otherwise Cl-terminated Si(001)-(2×1), reaction BCl3(g) → BCl2* + Cl* (dissociative adsorption) at the two atoms of one dimer (bare Si and bare Si), lateral cell size 2.36 nm² by transition-state theory on rev-vdW-DF2//r2SCAN+rVV10 (remark: r2SCAN+rVV10 missed its lab check on barriers; a barrierless path may exist) -> log10 of the rate constant (s⁻¹) for reaction from the adsorbed state at 800 °C 11.6